DFT results

Q: What does TASK on r²SCAN+rVV10 geometries give for an MFM capacitor of P4mm-phase PbTiO<sub>3</sub> (001) with its O-terminated IrO<sub>2</sub>(110) top and bottom electrodes shorted (11 cation planes thick, ending in PbO, rutile IrO2 strained to fit the film, single domain) (remark: the same calculation in HSE06 missed its lab check; an electrode reconstructed; an interface reacted)?
A: The electron barrier (interface that the polarization points away from) is 1.69 eV, the electron barrier (interface that the polarization points toward) is 1.17 eV, the hole barrier (interface that the polarization points away from) is 0.84 eV and the hole barrier (interface that the polarization points toward) is 1.37 eV.

Task: estimate the PBEsol with a finer k-mesh on r²SCAN+rVV10 geometries result for a ferroelectric Pca2_1 Hf<sub>0.5</sub>Zr<sub>0.5</sub>O<sub>2</sub>(001) film sandwiched between W(110) electrodes under short-circuit conditions (8 cation planes thick, ordered alloy, bcc W strained to fit the film, abrupt single-domain model, polarization counted from cubic fluorite, with V in place of all the outermost cations and 1/2 O added for each outermost cation at its top interface, polarized toward the top interface) (remark: the same calculation in HSE06 missed its lab check; sensitive to spin).
Answer: electron barrier (interface that the polarization points away from) 1.35 eV, electron barrier (interface that the polarization points toward) 2.19 eV, hole barrier (interface that the polarization points away from) 2.71 eV and hole barrier (interface that the polarization points toward) 1.88 eV